Computed values

HSE06 gives Ag₂CaF₈Ge (#10) a computed band gap of 3.68 eV.

r2SCAN predicts that NpS (Fm-3m) has a computed band gap of 0.00 eV.

HSE06 predicts that K₆MgS₄ (#186) has a computed band gap of 3.37 eV.

r2SCAN gives Cu₂GaSe₃ (#9) a computed band gap of 0.00 eV.